Calculated properties

Within r²SCAN, the substitutional-interstitial Al-B pair (Al on the Cu site) in copper (Fm-3m, No. 225) (108-site supercell) is found to have a d(Al–B) in the lowest-energy structure found of 4.06 angstrom.